ThAu₂Na₂Te₄ (space group C2/m)
functional: r²SCAN+rVV10
hole mass (along b): 0.13 m_e
hole mass (at 10° from c): 1.4 m_e
hole mass (at 10° from the normal to the bc plane): 2.3 m_e